crystal	symmetry	method	optical anisotropy Δn	refractive index (RI)
Ba3Ge2As4	P2_1/c	r2SCAN, of the electrons alone, at long wavelengths	0.284	3.199
Ga3VO7	R3m	r2SCAN, of the electrons alone, at long wavelengths	0.002	1.970
Mn2FeTaO6	R3	HSE06, on the structure from r2SCAN+U, of the electrons alone, at long wavelengths	0.151	2.223
Cs3YF6	I4/mmm	r2SCAN0, of the electrons alone, at long wavelengths	0.028	1.412
chalcopyrite MgSiAs2	-	r2SCAN, of the electrons alone, at long wavelengths	0.068	2.943
Cs2TeO3	P321	HSE06, of the electrons alone, at long wavelengths	0.035	1.634
NbVO4	C2/m	HSE06, on the structure from r2SCAN+U, of the electrons alone, at long wavelengths	0.084	2.146
Ruddlesden-Popper Ba2PbO4	I4/mmm	HSE06, of the electrons alone, at long wavelengths	0.043	2.069
CuGa2AsS2	I-4m2	r2SCAN, of the electrons alone, at long wavelengths	0.008	3.068
double perovskite Ba2YNbO6	-	r2SCANh, of the electrons alone, at long wavelengths	0.000	2.057
AgGaGeO4	R3c	r2SCAN, of the electrons alone, at long wavelengths	0.050	1.614
MgMnCr4O8	F-43m	HSE06, on the structure from r2SCAN+U, of the electrons alone, at long wavelengths	0.000	2.056